Q: What does harmonic transition-state theory on rev-vdW-DF2 give for the reaction MoO2(acac)2* → MoO(acac)2* + O* on Mo(110) precovered with 9.1 H per nm² (1.75 nm² cell, acac: acetylacetonate) (remark: this method missed its lab check on clean surfaces' barriers; the barrier may be too high, as the path starts above the reactants' lowest state; only an estimate, as no saddle converged; may be too fast, as any rise to the separated fragments isn't counted)?
A: The log10(kf/s⁻¹) at 200 °C is 6.1, the log10(kf/s⁻¹) at 300 °C is 7.3, the log10(kf/s⁻¹) at 400 °C is 8.1 and the log10 of the reactive sticking coefficient at 300 °C, neglecting site blocking by the layer is 0.0.

Q: What does RPBE//rev-vdW-DF2 give for CH3NCH2 adsorbed on the W (110) facet (remark: the same calculation in rev-vdW-DF2 missed its lab check on binding energies)?
A: The harmonic Gibbs free energy of adsorption at 10 Pa and 200 °C is -0.46 eV, the harmonic Gibbs free energy of adsorption at 10 Pa and 300 °C is -0.19 eV and the harmonic Gibbs free energy of adsorption at 10 Pa and 400 °C is 0.09 eV.

Q: What does DFT (r2SCAN) give for hydrogen interstitial in melt-quenched amorphous InGaZnO4 (3 K/ps) (Δμ = 0 relative to ½H2, EF = CBM, sample 4 with 168 atoms) (remark: a learned potential made the glass; not checked against measurements; the trap may ionise in a larger cell)?
A: The formation energy at the energetically preferred site for a hydroxyl beside a pair of trapped electrons, net charge -1 is 0.80 eV.

Q: What does B2GP-PLYP-D3(BJ)//ωB97X-D3(BJ) give for the gas-phase dissociative electron attachment e⁻ + CH2(SiMe3)2 → (CH3)2SiCH2Si(CH3)3⁻ + CH3 (parent molecule: bis(trimethylsilyl)methane) (remark: not checked against measurements)?
A: The thermochemical threshold Eth(0 K) is 2.89 eV.

Task: estimate the DFT (r2SCAN) result for oxygen vacancy near the a-HfO2/a-InGa3Zn2O8 interface (0.2 Å into the amorphous HfO2 from interface 1, total charge 0, reaction: the O vacancy + H2 → 2 H on its cations) (remark: one path at one site in one model; not checked against measurements).
Answer: transition-state energy relative to the isolated neutral site and gas-phase H2 1.26 eV

Q: What does optB88-vdW//rev-vdW-DF2 give for the elementary step HCOOH* → HCOO* + H* on C-covered Rh(111) with 4.0 preadsorbed C atoms per nm² (A = 1.01 nm²) (remark: not checked against measurements)?
A: The reaction energy at infinite separation of the adsorbed species is -0.22 eV.

Task: estimate the ωB97M-V//ωB97X-D3(BJ) result for the gas-phase dissociative electron attachment e⁻ + Me2NNH2 → CH3NNH2 + CH3⁻ (parent molecule: 1,1-dimethylhydrazine) (remark: not checked against measurements).
Answer: thermochemical threshold Eth(0 K) 2.63 eV

Q: What does PBEsol ΔSCF on HSE06 geometries give for a Ga atom (bonded to 1 H at 1.53 Å and 3 N at 1.95 to 1.98 Å; 0.9 Å into the GaN from the interface at the Ga face (0001) of GaN) in a stack of Al2SiO5/GaN(0001) interface (remark: atoms' shifts narrowly missed their lab check; one small model of the interface)?
A: The Ga 2p CLS vs. mean BE inside GaN is -0.22 eV, the initial-state (IS) term of the Ga 2p core-level shift (CLS) with the mean line inside the GaN set to zero is -0.22 eV and the final-state part of the Ga 2p CLS (vs. GaN interior mean) is 0.00 eV.

Q: What does DFT (PBEsol) give for P42/nmc-phase Hf0.5Zr0.5O2 (tetragonal) (film constrained in plane to the (111) net of the polar phase, biaxially strained by -3%, own lowest-energy orientation, alloy modeled by one Hf16Zr16O64 SQS) (remark: the same calculation in r2SCAN+rVV10 missed its lab check; the tetragonal cell is distorted, and is tetragonal only on average)?
A: The relative energy (polar Pca2_1 film = 0) is -30.9 meV per formula unit.

Task: estimate the PBEsol ΔSCF on r2SCAN+rVV10 geometries result for a Cl atom (bonded to Hf, and to Al of the surface; Cl-Hf 2.56 Å, Cl-surface Al 2.29 Å) of intact adsorbed HfCl4 on bare alpha-Al2O3 (0001) (surface coverage 0.73 nm⁻²) (remark: its lab check passed, but had no case like this; at best metastable, as a reacted form is lower).
Answer: Cl 2p3/2 core ionization energy (relative to the vacuum level of the surface with no adsorbate, calibrated using one experimental peak) 205.13 eV

Task: estimate the PBE0-D3(BJ)//ωB97X-D3(BJ) result for the gas-phase ion-pair formation e⁻ + RhCp(C2H4)(CO) → RhCp(C2H4)⁻ + CO⁺ + e⁻ (remark: not checked against measurements).
Answer: thermochemical threshold Eth(0 K) 15.21 eV

Q: What does r2SCAN with semicore states give for an O atom (bonded to 3 In and 1 Ga at 1.97 to 2.25 Å) in amorphous In-Ga-O with In:Ga = 2:1 (defect-free quenched configuration #2) (remark: such values missed their lab check; a learned potential made the glass)?
A: The oxygen-17 quadrupolar coupling C_Q is 2.28 MHz.

Q: What does harmonic transition-state theory on r2SCAN+rVV10//rev-vdW-DF2 give for the splitting of CH2CH* into CH2* and CH* on the tetragonal MoSi2(112) surface with silicon as the outermost layer (remark: the same calculation in rev-vdW-DF2 missed its lab check on barriers; the surface itself rearranges)?
A: The log10(kf/s⁻¹) at 200 °C is 5.5, the log10(kf/s⁻¹) at 300 °C is 6.6, the log10(kf/s⁻¹) at 400 °C is 7.3 and the log10 of the backward rate constant in site⁻¹ s⁻¹ at 300 °C and unit coverages is 3.2.

Q: What does LAK on r2SCAN geometries give for an O atom (bonded to 3 In and 1 Ga at 1.87 to 2.36 Å) in amorphous indium gallium zinc oxide with an atomic ratio of In:Ga:Zn = 3:1:1 (defect-free quenched configuration #3) (remark: such values missed their lab check; a learned potential made the glass)?
A: The oxygen-17 quadrupolar coupling C_Q is 3.42 MHz.

Task: estimate the rev-vdW-DF2 on r2SCAN+rVV10 geometries result for one triplet O2 molecule in a-SiN:H ([H] = 20 at.%, cell composition Si44N62H26) (bottleneck in one glass cell, ring composition 8 Si + 8 N, center-to-nearest-atom distance 1.37 Å in the unperturbed host, shortest contact r(O···H) = 1.90 Å) (remark: not checked against measurements; the glass is a bond-switching model; the search can miss sites where the gas takes an electron or reacts; for the intact gas, which may also react with the glass).
Answer: ETS − E_gas for permeation (TS: highest point of the easiest path through the glass, gas: free-gas reference state) 1.60 eV and activation energy for diffusion, from the most stable site to the top of the easiest path through the glass 1.57 eV

Q: What does DFT (PBEsol) give for V_C in 4H-silicon carbide [P6_3mc, No. 186] (polytype 4H, h site of the C sublattice, defect charge +2) (remark: from a small supercell, whose images affect the defect strongly; a lower structure may have been missed; this charge state may not be the stable one)?
A: The vacancy–Si distance (3 nearest Si atoms) is 1.99 Å and the d(vac–Si) for the 4th nearest Si atom is 2.03 Å.

Q: What does HSE06 on r2SCAN+rVV10 geometries give for a freestanding Hf0.5Zr0.5O2 membrane with (100) faces and 6 cation layers, derived from the antipolar orthorhombic Pbca polymorph (planes indexed in a 10.0 × 5.2 × 5.1 Å lattice, alternating hafnium and zirconium planes, 2 F replacing oxygen at each of 1 site(s) per 27 Å² per face) (remark: not checked against measurements)?
A: The E_surf (mean of both faces, relative to the crystal and free HF and H2O at 0 K) is 0.36 J/m², the relative energy ΔE with the bulk m-phase (P21/c) and isolated HF and H2O at 0 K as reference states is 153.7 meV per cation, the energy of the parent bulk crystal relative to the bulk monoclinic (P21/c) phase is 55.4 meV per cation, the surface reaction energy for HF on the bare film, per O swapped for 2 F with H2O eliminated (negative if downhill) is -2.461 eV, the vacuum-level difference ΔE_vac between the two sides (absolute value) is 0.00 eV and the IP − IP_bare (each from the bulk valence band edge and averaged over both faces) is 1.27 eV.

Q: What does a collision-limit estimate on PBE0-D3(BJ) give for the gas-phase reaction Ir(OAc)3 → Ir(OAc)2 + OAc (remark: not checked against measurements)?
A: The upper limit of log10 k∞ (k∞ in s⁻¹) at 200 °C is -13.9, the upper limit of log10 k∞ (k∞ in s⁻¹) at 300 °C is -7.9 and the upper limit of log10 k∞ (k∞ in s⁻¹) at 400 °C is -3.8.

Q: What does r2SCAN+rVV10 give for polar orthorhombic (Pca21) Hf0.5Zr0.5O2 with Ce on 6.25% of the cation sites ((001) film at -2% biaxial strain, one quasi-random Hf15Zr15Ce2O64 cell, uniform polarization reversal with the polar and spacer layers swapping roles) (remark: this method missed its lab check; real films switch at far lower fields)?
A: The intrinsic switching field from the maximum slope of the energy path, forward is 13.2 MV/cm and the backward intrinsic coercive field (maximum-slope estimate from the switching path) is 13.0 MV/cm.

Task: estimate the dielectric-dependent range-separated hybrid r2SCAN result for I_Se in free-standing monolayer InSe.
Answer: most stable charge state for EF at midgap 1 e, q_max (stable charge states) 1 e and lowest thermodynamically stable charge state -1 e

Q: What does DFT (r2SCAN) give for an oxygen-for-nitrogen substitution complexed with a silicon-on-nitrogen antisite defect in β-silicon nitride (charge -1, C1 symmetry, atom: the defect's O, with 2 Si as neighbours)?
A: The maximum eigenvalue of the atom's 3×3 on-site Hessian block (all other atoms frozen) is 55.7 eV/Å², the intermediate principal value of the onsite force-constant tensor Φii (all other atoms clamped) is 12.1 eV/Å² and the minimum principal value of the onsite force-constant tensor Φii (all other atoms clamped) is 6.96 eV/Å².

Q: What does LAK on r2SCAN geometries give for an O vacancy holding one H (charge 0; as H on metal; the missing O was bonded to 2 Ga and 1 Zn; nearest metals Ga at 1.9 Å, Ga at 2.0 Å, Zn at 2.3 Å, Ga at 3.2 Å and Ga at 3.3 Å) in amorphous Ga-Zn-O with Ga:Zn = 5:1 (remark: not checked against measurements; a learned potential made the glass; it may ionize in a larger cell; this form is never the stable one in HSE06)?
A: The standard deviation of the complete electron paramagnetic resonance line shape from hyperfine coupling to indium, gallium and hydrogen nuclei is 201.2 mT, the root-mean-square width of the entire electron spin resonance spectrum arising from indium, gallium and hydrogen hyperfine interactions (neglecting the nucleus that broadens it most) is 2.8 mT and the spin participation ratio (as a fraction of a cell of about 170 atoms) is 0.018.

Q: What does rev-vdW-DF2 give for the band of the symmetric Si-H stretch of SiH2 bonded to two Ge (one mode per cell) at the reacting site after the step SiH2(g) → SiH2* (at neighbouring atoms of two dimers in one row (bare Ge and bare Ge)) on clean Si(001)-2×1 (2.4 nm² cell) (remark: the product may have lower forms)?
A: The bond length averaged over the stretching bonds is 1.504 Å.

Task: estimate the r2SCAN+rVV10 result for the reaction Ru(tmm)(CO)3 → Ru(tmm)(CO)2* + CO (Ru(tmm)(CO)3 = tricarbonyl(trimethylenemethane)ruthenium) at a full inhibitor layer of trimethoxy(propyl)silane (bound by Si(nPr)(OMe)3 + H* → SiC5H13O2* + CH4O; 2.0 per nm²), less one molecule per cell, on OH-terminated amorphous TiO2 (4.1 OH nm⁻²) (supercell area of 1.46 nm²) (remark: not checked against measurements; one patch of a glass that a learned potential made).
Answer: ΔEr for forming the adsorbed products from the non-interacting reactants 0.81 eV and overall reaction energy, separated reactants to separated products 1.09 eV

Q: What does hybrid DFT (HSE06) give for boron-doped wurtzite AlN, 8.33% of cation sites, column-ordered along the c direction (Al44B4N48 supercell, cell shape and volume relaxed to zero stress) (remark: not checked against measurements)?
A: The a lattice parameter is 3.062 Å and the c-axis lattice parameter is 4.892 Å.

Task: estimate the r2SCAN + SOC + Boltzmann transport with a constant relaxation time result for Ti5CuSb3 [P6_3/mcm, No. 193] (r²SCAN geometry) (remark: the same calculation in r2SCAN missed its lab check on Hall coefficients for a constant mean free path; so anisotropic that a polycrystal's value can lie far from the mean).
Answer: ordinary RH at 295 K (H ∥ a, low-field limit, negative if electron-like) 6.35 ×10⁻¹⁰ m³/C, RH (ordinary, B → 0, B ∥ c, T = 295 K, negative if electron-like) -16.9 ×10⁻¹⁰ m³/C and orientation-averaged normal Hall coefficient at 295 K (low field, negative for n-type conduction) -1.39 ×10⁻¹⁰ m³/C

Q: What does binary-encounter-Bethe (BEB) theory on Hartree-Fock orbitals with an ωB97M-V threshold give for gaseous HfBr(NMe2) (name: bromo(dimethylamido)hafnium) (remark: not checked against measurements; Hartree-Fock's electronic state may differ from DFT's; the spin-orbit correction may lower a closed shell slightly too much)?
A: The maximum total ionisation cross section by electron impact is 16.7 Å² and the electron energy at the ionization cross section maximum is 65 eV.

Q: What does scalar-relativistic r2SCAN give for an isolated pair of neutral Ge and Rb atoms (lowest electronic state found, head-on collision, by centre-of-mass energy) (remark: not checked against measurements)?
A: The classical turning point at 1000 eV is 0.612 Å and the classical turning point at 3000 eV is 0.4266 Å.

Task: estimate the r2SCAN on HSE06 geometries result for a vacancy of Ge in rutile GeO2 [P42/mnm] (charge 0, spin 1, about Cs symmetry, nucleus: O with 1 O at 1.23 Å, part of the defect and with the most spin) (remark: a lower, rearranged state exists; the state is in doubt; the ground state is unsure; in a test radical the isotropic part was over 25% off the all-electron value).
Answer: isotropic hyperfine parameter a for ¹⁷O -79.6 MHz and anisotropic part b of the ¹⁷O hyperfine interaction (A∥ = a_iso + 2b) 55.4 MHz

Q: What does r2SCAN on HSE06 geometries give for a phosphorus-for-oxygen substitution in baddeleyite-type hafnium oxide (charge 0, spin 1/2, on the O site with 3 Hf at a mean 2.08 Å, about C1 symmetry, nucleus: O with 4 Hf at 2.14 to 2.31 Å, 2.98 Å from the atom with the most spin) (remark: this charge is never the stable one; in a test radical the isotropic part was over 25% off the all-electron value)?
A: The isotropic hyperfine parameter a for ¹⁷O is -15.3 MHz and the anisotropic part b of the ¹⁷O hyperfine interaction (A∥ = a_iso + 2b) is -3.63 MHz.

Q: What does r2SCAN + Boltzmann transport with a constant mean free path give for D0a TaNi3 (geometry optimized at the r²SCAN level, axis convention a < c < b) (remark: not checked against measurements)?
A: The three-axis average of the transverse orbital MR at a field-mean free path product of 100 T nm is 0.97 %, the three-axis average of the transverse orbital MR at a field-mean free path product of 1000 T nm is 30 %, the longitudinal orbital magnetoresistance Δρ/ρ at Bℓ = 100 T nm, averaged over three axes is 0.45 % and the longitudinal orbital magnetoresistance Δρ/ρ at Bℓ = 1000 T nm, averaged over three axes is 9.2 %.

Task: estimate the harmonic transition-state theory on r2SCAN+rVV10//rev-vdW-DF2 result for the fragmentation of surface-bound SiH into adsorbed H and Si atoms on the Ni-terminated (100) facet of δ-Ni2Si (Miller indices for b < a < c) (remark: the same calculation in rev-vdW-DF2 missed its lab check on barriers).
Answer: log10(kf/s⁻¹) at 200 °C 10.7, log10(kf/s⁻¹) at 300 °C 11.1 and log10(kf/s⁻¹) at 400 °C 11.5